Al5NP4(100) (Imm2), 7.5 Å thick film by DFT-PBE → average distance from each atom to its closest neighbor 2.156 Å, slab thickness between the outermost nuclei 6.288 Å, shortest nearest-neighbor distance 1.817 Å
CsCl-type cesium bromide(110), 15.0 Å thick film by DFT-PBEsol → average distance from each atom to its closest neighbor 3.643 Å, slab thickness between the outermost nuclei 11.96 Å, shortest nearest-neighbor distance 3.624 Å
Co4Pt2Ni (C2/m), (100) surface, 12.7 Å film by DFT-PBEsol → average distance from each atom to its closest neighbor 2.428 Å, slab thickness between the outermost nuclei 11.54 Å, shortest nearest-neighbor distance 2.319 Å
Ga2InSb3 (P3m1), (11-20) surface, 8.8 Å film by DFT-PBEsol → average distance from each atom to its closest neighbor 2.669 Å, slab thickness between the outermost nuclei 7.629 Å, shortest nearest-neighbor distance 2.630 Å
orthorhombic tridymite (SiO2) (C2221), (110) surface, 8.8 Å film by DFT-PBE → average distance from each atom to its closest neighbor 1.613 Å, slab thickness between the outermost nuclei 6.646 Å, shortest nearest-neighbor distance 1.547 Å
rutile SnO2 (P42/mnm), (100) surface, 4.8 Å film by DFT-PBEsol → average distance from each atom to its closest neighbor 2.010 Å, slab thickness between the outermost nuclei 4.444 Å, shortest nearest-neighbor distance 2.004 Å
IrO2 (P42/mnm), (001) surface, 4.8 Å film by DFT-PBE → average distance from each atom to its closest neighbor 1.912 Å, slab thickness between the outermost nuclei 3.104 Å, shortest nearest-neighbor distance 1.884 Å
CsCl-type ruthenium aluminide(110), 10.6 Å thick film by DFT-PBE → average distance from each atom to its closest neighbor 2.588 Å, slab thickness between the outermost nuclei 8.460 Å, shortest nearest-neighbor distance 2.581 Å
wurtzite CdSe (P63mc), (11-20) surface, 10.8 Å film by DFT-PBEsol → average distance from each atom to its closest neighbor 2.598 Å, slab thickness between the outermost nuclei 8.952 Å, shortest nearest-neighbor distance 2.558 Å
SrAg4Sb2 (R-3m), (10-10) surface, 4.1 Å film by DFT-r2SCAN → average distance from each atom to its closest neighbor 2.806 Å, slab thickness between the outermost nuclei 4.344 Å, shortest nearest-neighbor distance 2.676 Å
AgPb(110) (Pm-3m), 7.8 Å thick film by DFT-PBE → average distance from each atom to its closest neighbor 3.122 Å, slab thickness between the outermost nuclei 5.311 Å, shortest nearest-neighbor distance 3.069 Å
GePb2 (I-4m2), (100) surface, 9.3 Å film by DFT-PBE → average distance from each atom to its closest neighbor 2.883 Å, slab thickness between the outermost nuclei 6.359 Å, shortest nearest-neighbor distance 2.496 Å
KMnS2(001) (C2/c), 7.3 Å thick film by DFT-PBE → average distance from each atom to its closest neighbor 2.455 Å, slab thickness between the outermost nuclei 6.516 Å, shortest nearest-neighbor distance 2.110 Å
Hg2Zn2S3Se(11-20) (P3m1), 10.2 Å thick film by DFT-PBE → average distance from each atom to its closest neighbor 2.402 Å, slab thickness between the outermost nuclei 8.825 Å, shortest nearest-neighbor distance 2.277 Å
ScInN2 (I41/amd), (001) surface, 6.8 Å film by DFT-PBEsol → average distance from each atom to its closest neighbor 2.201 Å, slab thickness between the outermost nuclei 4.605 Å, shortest nearest-neighbor distance 2.103 Å
ScN, (001) film, about 14 Å thick, with Ti for the outermost Sc by DFT-PBE → average distance from each atom to its closest neighbor 2.118 Å, thickness excluding van der Waals radii 11.05 Å, distance from a substituted site to the nearest host atom in the film 1.943 Å